Calculated properties

At the harmonic transition-state theory on RPBE//rev-vdW-DF2 level, the reaction Si2Cl6* → 2 SiCl3* on Si-terminated C54-TiSi2(111) precovered with 8.8 Si per nm² (1.36 nm² cell) (remark: DFT didn't follow the whole path) shows a log10 kb (s⁻¹ per site, unit coverages) at 300 °C of -9.3 and a base-10 logarithm of the reactive sticking coefficient at 300 °C of -22.4. According to r2SCAN, an O atom (bonded to 2 In and 1 Ga; 3.08 Å from the defect) at an O vacancy with one H 2.9 Å away (charge -1; as H on metal; the missing O was bonded to 2 In, 1 Ga and 1 Zn; the metals nearest to the vacant site are Ga at 1.4 Å, In at 2.0 Å, In at 2.2 Å, Zn at 2.4 Å and Ga at 3.2 Å) in amorphous In-Ga-Zn-O (In:Ga:Zn = 3:1:1) (remark: such values missed their lab check; a learned potential made the glass; the structure isn't a minimum in HSE06; it may ionize in a larger cell; metals trap two of the electrons, and in HSE06 such forms are almost never as stable as charge +1) has a ¹⁷O NMR quadrupolar coupling parameter C_Q of 5.26 MHz and a η (EFG) of 0.31. According to transition-state theory with Eckart tunneling on ωB97M-V//ωB97X-D3(BJ), the gas-phase ligand exchange Rh(acac)(cod) + SiH2I2 → Rh(cod)I + SiH2IOC(CH3)(CHC(CH3)(O)) (acac: acetylacetonate, cod: 1,5-cyclooctadiene) (remark: not checked against measurements) has a decadic logarithm of the fraction of reactive collisions in the infinite-pressure limit at 100 °C of -12.6, a decadic logarithm of the fraction of reactive collisions in the infinite-pressure limit at 200 °C of -11.5, a decadic logarithm of the fraction of reactive collisions in the infinite-pressure limit at 300 °C of -10.8 and a decadic logarithm of the fraction of reactive collisions in the infinite-pressure limit at 400 °C of -10.3. According to HSE06 ΔSCF on r2SCAN+rVV10 geometries, a surface S atom (bonded to Ge, and to Ti of the adsorbate; 0.2 Å below the adsorbate-free surface's top heavy atom) beside the adsorbed product of the step S-H* + TiCl4 → S-TiCl3* + HCl on Ge(100)-(2×1) slab with one SH at the same end of every dimer in a row and one H at the opposite end (adsorption density 0.78 nm⁻²) (remark: its lab check passed, but had no case like this; the product may have lower forms) has a binding energy Eb of the sulfur 2p3/2 level with respect to the vacuum level of the surface without adsorbates (calibrated to one measured line) of 166.85 eV. At the rev-vdW-DF2 level, an ordered monolayer of the thiol C7H8S (R-SH → RS* + H*, R = benzyl, H* on a surface anion) on pristine (001) facet of monoclinic-phase HfO2 (3.79 molecules per square nanometre, with 2 in the computational cell) (remark: this kind of calculation missed its lab check; such tilts were far too large) shows a mean chain tilt from the substrate normal of 36 deg. According to HSE06, Pd on La's site in cubic La2O3 (Ia-3) (on the 8a site with 6 O neighbours at a mean 2.45 Å, with the pure elements as reservoirs) (remark: a hybrid suits this metal reservoir poorly; not checked against measurements) has a defect formation energy at the valence band maximum (q = -3) of 17.30 eV. At the LDA level, an antiparallel bilayer of Bi2Te3 sliding from AbCaB CbAcB to AbCaB AcBaC stacking (sites lettered from the bottom, anions in capitals) (remark: not checked against measurements; the LDA lacks long-range dispersion) shows an interlayer cohesive energy of 17.48 meV/Å^2. At the HSE06 ΔSCF on r2SCAN+rVV10 geometries level, a surface O atom (bonded to 2 Si, and to Hf of the adsorbate; 2.2 Å below the adsorbate-free surface's top heavy atom) beside intact adsorbed HfCl4 on (101) surface of α-cristobalite SiO2 with OCH3 at a coverage of 4.9 nm⁻² (adsorption density 0.61 nm⁻²) (remark: its lab check passed, but had no case like this) shows a binding energy Eb of the oxygen 1s level with respect to the vacuum level of the surface without adsorbates (calibrated to one measured line) of 537.66 eV and a ΔBE(O 1s) vs. the substrate peak of 0.86 eV. According to HSE06 on r2SCAN geometries, an O atom (bonded to 3 In; 3.38 Å from the defect) at interstitial H (charge -1; as a hydroxyl; nearest metals Zn at 2.5 Å, In at 2.7 Å, Zn at 2.7 Å, Zn at 2.8 Å and In at 3.1 Å) in amorphous In-Ga-Zn-O (In:Ga:Zn = 2:1:3) (remark: such values missed their lab check; a learned potential made the glass; metals trap two of the electrons, and in HSE06 such forms are almost never as stable as charge +1; includes a lasting rearrangement of the glass) has a ¹⁷O NMR quadrupolar coupling parameter C_Q of 4.67 MHz. At the ωB97M-V/SMD//B3LYP-D4 level, the second transition state in the aqueous cleavage of the Si-Si bond of SiH(OH)-SiH2 in the ring SiH(OH)(SiH2)5 (a cluster model of amorphous silicon) by OH⁻ (3 further explicit waters, etchant at 1 mol/L, associative path; at this point: Si-Si breaks) shows a Si-Si WBO (bond to leaving group) of 0.32, an IAO net charge q(Si) of the central atom of 1.12 e and a q_IAO(leaving Si) of -0.24 e. According to dielectric-dependent r2SCAN hybrid on r2SCAN geometries, the Si vacancy at the C core of the Lomer edge dislocation in SiC (carborundum) (F-43m) (Burgers vector 1/2⟨110⟩, line along ⟨110⟩, glide plane (001), core structure: 5/7 ring, one defect per 12.3 Å of line) (remark: the same calculation in r2SCAN missed its lab check in Si; the crystal between the cell's cores is strongly sheared; a neighbour fills the vacancy at the core or in the bulk) has an Eb to the dislocation (Eb > 0 attractive), EF at midgap, q_core = +1, q_bulk = +2 of 2.92 eV. At the LAK on r2SCAN geometries level, GaP (F-43m) with Si replacing 1.56% of the P atoms (3.9×10²⁰ cm⁻³) (periodic dopants in charge state q = 0, undoped lattice parameters from r2SCAN, w/o SOC) (remark: the same calculation in HSE06 missed its lab check) shows a m*_opt (holes) of 0.531 m0 and a bare plasma energy of 1.00 eV. At the HSE06 on r2SCAN geometries level, an O atom (bonded to 3 In and 1 Ga; 3.12 Å from the defect) at an O vacancy (charge +2; the missing O was bonded to 2 In and 1 Ga; nearest metals In at 1.6 Å, Ga at 2.6 Å, In at 2.6 Å, Ga at 3.1 Å and Ga at 3.6 Å) in amorphous In-Ga oxide (In:Ga = 1:2) (remark: such values missed their lab check; a learned potential made the glass; includes a lasting rearrangement of the glass) shows a ¹⁷O NMR quadrupolar coupling parameter C_Q of -2.76 MHz. At the collision-limit rate theory on PW6B95-D3(BJ)//ωB97X-D3(BJ) level, the gas-phase protolysis Ni(acac)2 + CH3CH(CH3)OH → Ni(CH3CH(CH3)O)(acac) + Hacac (Hacac: acetylacetone (enol), acac: acetylacetonate) (remark: the same calculation in ωB97M-V missed its lab check on rates; no saddle was found, and the real rate may be far lower; a ground state's spin is unsure) shows a log10 of an upper bound on the high-pressure-limit rate coefficient in cm³ molecule⁻¹ s⁻¹ at 100 °C of -22.9, a log10 of an upper bound on the high-pressure-limit rate coefficient in cm³ molecule⁻¹ s⁻¹ at 200 °C of -19.9, a log10 of an upper bound on the high-pressure-limit rate coefficient in cm³ molecule⁻¹ s⁻¹ at 300 °C of -18.0 and a log10 of an upper bound on the high-pressure-limit rate coefficient in cm³ molecule⁻¹ s⁻¹ at 400 °C of -16.7. According to r2SCAN ΔSCF, an O atom (neighbours Zn at 1.89 Å (which has 4 O), In at 2.02 Å (4 O), In at 2.11 Å (5 O); 3.56 Å from the defect) at an O vacancy holding one H (charge +1; as H on metal; the missing O was bonded to 1 In, 2 Ga and 1 Zn; nearest metals Ga at 1.8 Å, In at 2.0 Å, Ga at 2.6 Å, Zn at 3.1 Å and Ga at 3.2 Å) in amorphous In-Ga-Zn-O (In:Ga:Zn = 3:2:1) (remark: not checked against measurements; a learned potential made the glass; without the cell's charged background, about 0.2 eV higher per unit of positive charge) has an O 1s chemical shift in binding energy, referenced to the average of all O sites in the defect-free film of 0.07 eV. At the r2SCAN+rVV10 level, the etch step (*N)2Si(OH)2 + H2O(g) + NH3(g) → (*N)Si(OH)3 + *NH + NH3(g) (H2O breaking the Si-N back bond, with NH3 as the proton's relay; once the site has reacted with 1 H2O; the site also has a dative bond to *NH2) on Si3N4(0001) (β phase) covered by NH2 at 6.0 per nm² and NH at 6.0 per nm² (in-plane supercell area: 1.50 nm2) (remark: other bonds change too; the saddle covers only a later part of the step) shows a ZPE correction to Ea (from the adsorbed state) of -0.06 eV and a ΔZPE‡ (separated reactants → TS) of 0.13 eV. At the optB88-vdW//rev-vdW-DF2 level, the reaction CH3OH* → CH3* + OH* on Ru(10-15) precovered with 1.8 (EtCp) per nm² (periodic surface cell of 1.69 square nanometres) (remark: the same calculation in rev-vdW-DF2 missed its lab check on clean surfaces' barriers; the clean surface was searched harder than the layer; only an estimate, as no saddle converged; the clean surface's cell may differ in width) shows a coverage-induced shift of the transition-state energy from its clean-surface value, both relative to the gas phase of -0.54 eV. According to HSE06, a Si dangling bond (backed by two Si and one O) with added O near the interface of Al2O3 on Si(001) (at a depth of 0.6 Å in Si, measured from interface 2 between its lower (001) face and Al2O3) (remark: one site in one model; the site was built around H, so may be tight; a lower structure may be missing; the passivant also bonds to other atoms; not checked against measurements) has a binding energy with respect to atomic O (positive = exothermic binding), q = -1 → -1 of 7.53 eV, an O binding energy with respect to the isolated atom, Fermi energy at the valence-band edge of Si (positive if binding is favourable) of 6.72 eV, a dissociation energy to release a free O atom with the Fermi level at midgap of Si (positive if bound) of 7.53 eV and a binding energy Eb with respect to a free O atom (EF at the Si CBM, Eb > 0 if bound) of 7.53 eV. At the LDA level, the polar Pca2₁ phase of ZrO2 with 6.25 cat.% Lu and compensating vacancies on 1.56% of O sites ((111) film, +2% biaxial strain, Zr30Lu2O63 SQS cell, homogeneous polarization switching via the tetragonal phase) (remark: not checked against measurements; the tetragonal structure is distorted) shows a barrier height for polarization switching of 19.7 meV per formula unit, an energy offset of the reversed-polarization state from the starting state, without dopant migration of 7.2 meV per formula unit and a half the switched polarization along c of 45.9 μC/cm2. According to r2SCAN, interstitial hydrogen in amorphous indium magnesium oxide (In:Mg = 5:1) (145-atom supercell, sample 4, EF at the CBM, referenced to ½H2) (remark: a learned potential made the glass; not checked against measurements) has an E_f at the most stable site (q = +1) of -1.19 eV, a formation energy at the most stable site in charge state -1 (hydride only at charge -1) of 1.34 eV and a formation energy of the charge -1 defect at its most stable site as an OH group with two electrons trapped alongside of 0.59 eV. At the r2SCAN level, a Zn atom (bonded to 4 O; 3.44 Å from the defect) at an O vacancy with one H 3.9 Å away (charge -1; as H on metal; the missing O was bonded to 1 Ga and 3 Zn; the metals nearest to the vacant site are Zn at 1.5 Å, Zn at 1.6 Å, Zn at 1.8 Å, Zn at 2.0 Å and Zn at 3.3 Å) in amorphous GaZnO_x (Ga/Zn = 1/2) (remark: not checked against measurements; a learned potential made the glass; metals trap two of the electrons, and in HSE06 such forms are almost never as stable as charge +1; without the cell's charged background, about 0.2 eV higher per unit of positive charge; with the core hole its sign may differ) shows a Zn 1s BE shift (initial state only) vs. mean Zn BE of the defect-free film of -0.64 eV and an initial-state Zn 1s core-level binding energy shift relative to the same atom in the defect-free structure of -0.24 eV. At the LDA level, the polar Pca2₁ phase of Hf0.5Zr0.5O2 with 6.25 cat.% Al and compensating vacancies on 1.56% of O sites (uniform cation-plane-crossing switching path through Pbcm (oxygen crosses), (001) film, ε_biax = +1%, one quasirandom Hf15Zr15Al2O63 cell) (remark: the same calculation in r2SCAN+rVV10 missed its lab check; real films switch at far lower fields) shows an intrinsic Ec from the steepest slope of the path (forward) of 18.6 MV/cm and an intrinsic coercive field from max. dE/dP along the path, backward switching of 16.1 MV/cm. According to r2SCAN+rVV10//rev-vdW-DF2, the reaction Ni(acac)2* → Ni(acac)* + acac* on Ni/Si-terminated NiSi(111) precovered with 7.8 Ni per nm² (1.54 nm² cell, acac: acetylacetonate) (remark: the same calculation in rev-vdW-DF2 missed its lab check on clean surfaces' barriers; the surface itself rearranges; DFT didn't follow the whole path) has an activation energy from the adsorbed reactant of 1.24 eV and an ETS relative to the gas-phase reactant of -2.13 eV. At the DD-r2SCAN level, a Si_{Zr}-Si_{Zr} pair in baddeleyite (zirconium(IV) oxide) (ground-state configuration in each charge state) (remark: not checked against measurements) shows a relaxation volume (charge state +1, electron reservoir at the VBM) of -7.8 Å³ and a relaxation volume for q = +1, EF at the CBM of -7.5 Å³. At the HSE06 + transition-state theory with a kT/h prefactor level, oxygen vacancy near the a-HfO2/a-SiO2 interface (1.3 Å into the amorphous HfO2 from interface 2, total charge +1, reaction: H in the O vacancy → the vacancy + H on a nearby anion) (remark: one path at one site in one model; not checked against measurements) shows a log₁₀ of the forward reaction rate (s⁻¹) including zero-point energy at 125 °C of -23.1 and a log₁₀ of the forward reaction rate (s⁻¹) including zero-point energy at 400 °C of -8.2. According to rev-vdW-DF2, an ordered monolayer of the phosphonic acid C2H7O3P (R-PO(OH)2 → RPO3H* + ½ H2, R = ethyl) on bare NiAl(110) (4.33 molecules per nm², 1 per cell) (remark: this kind of calculation missed its lab check; such changes were mostly too negative) has a WF shift vs. uncoated substrate of -1.96 eV. At the RPBE on rescaled rev-vdW-DF2 geometries level, interstitial Cl in the subsurface of Co/Si-terminated CoSi(100) (1.3 Cl atoms/nm², lowest-energy site 2.15–4.3 Å below the surface) (remark: the same calculation in rev-vdW-DF2 missed its lab check on pure metals; the clean slab may be magnetic; metastable, as a structure with a displaced host atom lies over 1 eV lower) shows a formation energy of absorbed chlorine from HCl(g) with ½ H2(g) as byproduct (negative means exothermic) of 8.84 eV. At the HISS level, an O vacancy near the interface of Hf0.5Zr0.5O2/SiO2 on Si(001) (2.1 Å into the amorphous SiO2 from interface 2, the first interface of SiO2 with Hf0.5Zr0.5O2, at a site bonded to 2 Si) (remark: one site in one model; a metastable level in HSE06; includes a wider rearrangement of the stack; not converged with the cell's size; the same calculation in HSE06 missed its lab check) shows an energy of the +2/+1 charge transition level above the valence-band maximum of silicon of 0.50 eV. At the PBE0-D3(BJ)/SMD//B3LYP-D4 level, Si–Si bond cleavage in the SiGe cluster model SiF3-Si(SiH3)2GeH3 by HF2⁻ in aqueous solution (3 extra explicit H2O, [etchant] = 1 M, associative pathway) (remark: this method missed its lab check; the change with temperature is unreliable) shows a decadic logarithm of the Eyring–Polanyi rate per bond in s⁻¹ at 80 °C with etchant at 1 mol dm⁻³ of 6.7. According to r2SCAN+rVV10, the band of the C-H stretch of CH3 bonded to N (mixed with the symmetric C-H stretch of CH3 bonded to Si; 2 modes per cell) at the reacting site after the step SiMe3(NMe2) → SiMe3* + NMe2* on clean Cu(111) (slab model with a cell area of 0.9 nm²) (remark: such values missed their lab check in r2SCAN+rVV10; the product may have lower forms) has a harmonic wave number of the lowest-energy mode in the band of 2969 1/cm and a highest harmonic frequency in the band of 2974 1/cm. According to DLPNO-CCSD(T)/CBS//B3LYP-D4 plus ωB97M-V/SMD solvation, the aqueous cleavage of the Si-H bond of SiH(NH2)2-H (a cluster model of hydrogen-rich nitride or polysilazane) by F⁻ (explicit solvation by 3 further H2O, 1 mol dm⁻³ etchant, associative mechanism as an alternative to the lowest route found) (remark: this method missed its lab check) has an overall free-energy barrier ΔG‡ (25 °C, largest climb from the reactants or any earlier minimum) of 104.8 kJ mol⁻¹. At the optB88-vdW//rev-vdW-DF2 level, the reaction SiH(CH3)3* → SiH(CH3)2* + CH3* on Ir(111) precovered with 7.8 Cl per nm² (1.03 nm² cell) (remark: the same calculation in rev-vdW-DF2 missed its lab check on clean surfaces' barriers; the saddle has no imaginary mode on a rigid slab; the layer rearranges into a higher form than its reference, and a lower one may exist; the search may have missed a lower arrangement of the layer; the saddle is mainly another motion than the bond's breaking) shows an activation energy from the adsorbed reactant of 2.60 eV, an ETS relative to the gas-phase reactant of 2.17 eV and a coverage-induced shift of the transition-state energy from its clean-surface value, both relative to the gas phase of 1.65 eV.